First-principles data

[DFT-r2SCAN] AcPt2Ge2 (space group No. 139): formation energy per atom = -0.90 eV atom⁻¹
[r2SCAN+U] Co5F14 (space group No. 2): formation energy per atom = -2.15 eV atom⁻¹
[DFT-r2SCAN] LaRhAs (space group No. 109): formation energy per atom = -1.29 eV atom⁻¹
[r2SCAN+U] Li4Mn5O9 (space group C2/m): formation energy per atom = -2.08 eV atom⁻¹
[DFT-PBE] Sc3Mg4Ni2 (space group No. 139): formation energy per atom = -0.25 eV atom⁻¹
[r2SCAN+rVV10] Rb4SnSeCl4 (space group P21/m): formation energy per atom = -1.86 eV atom⁻¹
[DFT-HSE06] BaNd2PtO5 (space group No. 127): formation energy per atom = -2.71 eV atom⁻¹
[DFT-r2SCAN] B2AsP (space group No. 33): formation energy per atom = -0.28 eV atom⁻¹
[DFT-PBE] Cs3PO4 (space group Cc): formation energy per atom = -2.11 eV atom⁻¹ [experimental value: Cs3PO4 (Pnma): formation enthalpy -1909 kJ/mol (298 K)]
[DFT-PBE] NaInS2 (space group No. 227): formation energy per atom = -0.87 eV atom⁻¹
[DFT-r2SCAN] BaH2 (space group P63/mmc): formation energy per atom = -0.62 eV atom⁻¹ [experimental value: BaH2 (Pnma): formation enthalpy -179 kJ/mol (298 K)]
[DFT-PBE] CaCu2O4 (space group No. 88), spin polarization neglected: formation energy per atom = -1.29 eV atom⁻¹
[r2SCAN+rVV10] CsEuGeS4 (space group No. 4): formation energy per atom = -1.35 eV atom⁻¹
[DFT-PBE] RbTaF6 (space group No. 166): formation energy per atom = -3.28 eV atom⁻¹
[DFT-r2SCAN] Na3AlF6 (space group No. 225): formation energy per atom = -3.33 eV atom⁻¹ [experimental value: Na3AlF6 (cryolite, P21/c): formation enthalpy -3318 kJ/mol (298 K)]
[r2SCAN+U] MnCrGeO6 (space group No. 30): formation energy per atom = -1.89 eV atom⁻¹
[r2SCAN+U+rVV10] Cs3V2Br9 (space group No. 164): formation energy per atom = -1.52 eV atom⁻¹
[DFT-PBE] Rb2Mn4S5 (space group No. 12): formation energy per atom = -0.88 eV atom⁻¹
[DFT-r2SCAN] Mg4ReN5 (space group No. 82): formation energy per atom = -0.81 eV atom⁻¹
[DFT-r2SCAN] Gd2RuH6 (space group No. 225): formation energy per atom = -0.58 eV atom⁻¹
[r2SCAN+rVV10] Tl3Au4Te3 (space group No. 2): formation energy per atom = -0.17 eV atom⁻¹
[r2SCAN+rVV10] Cs2KP7 (space group No. 1): formation energy per atom = -0.50 eV atom⁻¹
[HSEsol] Li4BaBi2 (space group No. 166): formation energy per atom = -0.82 eV atom⁻¹
[DFT-PBE] Cs7GdO5 (space group No. 216): formation energy per atom = -1.37 eV atom⁻¹